PtPd₅(100) surface [C2/m, #12], 4.5 Å film by DFT-LDA => work function 5.64 eV
half-Heusler HfRuSb(110) surface, 4.4 Å film by r2SCAN meta-GGA => work function 4.03 eV
MgIrZn, (110) film, about 9 Å thick by r²SCAN-L => work function 4.32 eV
Sc₅SiS₅(100) surface [C2/m, #12], 16.5 Å film by r2SCAN meta-GGA => work function 3.65 eV
TiPtAu(101) surface [P4/nmm, #129], 9.3 Å film by DFT (PBEsol) => work function 5.02 eV
Ti₂Co₃Ga(10-10) surface [P-3m1, #164], 3.5 Å film by DFT (PBEsol) => work function 4.11 eV
VIr3In2 [P4/mmm], (101) surface, 5.6 Å film by DFT (PBEsol) => work function 4.41 eV
SrPdSb(11-20) surface [P6₃/mmc, #194], 6.7 Å film by HISS => work function 3.70 eV
Y₆In₂C(111) surface [Fm-3m, #225], 5.6 Å film by optB88-vdW => work function 3.85 eV
MgScCu₂Ga₂(11-20) surface [P-3m1, #164], 6.4 Å film by HISS+SOC => work function 4.42 eV
Ti₄Mo₃(001) surface [C2/m, #12], 10.4 Å film by DFT-LDA => work function 4.13 eV
BaInTeO6 [P312], (11-20) surface, 10.9 Å film by r2SCAN meta-GGA => work function 7.35 eV